Simulation summary

crystal  symmetry  case  functional  remark  result
PtV3Zr2  P63/mmc, #194  neutral vanadium on the zirconium site, calculated in a cell of 36 atoms  DFT-PBEsol  -  average DOS within approximately ±0.4 eV of the Fermi level 1.023 states/eV per atom
BFe6Ge2  P-62m, #189  Pb_Ge defect, substituted fraction x = 1/6  N12  -  average DOS within approximately ±0.4 eV of the Fermi level 0.805 states/eV per atom; near-EF spin polarization -53.18 %; total spin magnetic moment of the cell 37.33 μ_B; highest spin moment of any atom 2.229 μ_B
YAg8Al4  C2/m  -  DFT-PBEsol  -  average DOS within approximately ±0.4 eV of the Fermi level 0.343 states/eV per atom
AlB2-type ScB2  P6/mmm  N substituting for B, 1 in 16  DFT (LDA)  -  average DOS within approximately ±0.4 eV of the Fermi level 0.279 states/eV per atom
FeIn2Y6  P-62m, #189  Al_In defect, substituted fraction x = 1/6  DFT (LDA)  -  average DOS within approximately ±0.4 eV of the Fermi level 1.376 states/eV per atom; total spin magnetic moment of the cell 0.083 μ_B; highest spin moment of any atom 1.137 μ_B
Ca2Ga3Pd4Sb  P-4m2, #115  neutral V_Ga defect (4-fold site), calculated in a cell of 30 atoms  DFT-r2SCAN  -  average DOS within approximately ±0.4 eV of the Fermi level 0.446 states/eV per atom
Al3PtSr  Fmm2, #42  -  OFR2  -  average DOS within approximately ±0.4 eV of the Fermi level 0.458 states/eV per atom
GaLa3Zn2  P4/mmm, #123  Li_Zn defect, substituted fraction x = 1/8  DFT-PBEsol  -  average DOS within approximately ±0.4 eV of the Fermi level 0.906 states/eV per atom
AsCu2SbSr  P4/nmm, #129  -  DFT-r2SCAN  -  average DOS within approximately ±0.4 eV of the Fermi level 0.341 states/eV per atom
Ta2Zr  Fd-3m, #227  -  DFT (LDA)  -  average DOS within approximately ±0.4 eV of the Fermi level 1.745 states/eV per atom
dicalcium cuprate  Immm, #71  Cl_O defect (next to 2 Cu), substituted fraction x = 1/15  DFT-r2SCAN  -  average DOS within approximately ±0.4 eV of the Fermi level 0.154 states/eV per atom
AsCuMg  P3m1, #156  -  DFT-r2SCAN  doubtful: the average over energy may be far from the value at the Fermi level itself, and can even change the other way  average DOS within approximately ±0.4 eV of the Fermi level 0.130 states/eV per atom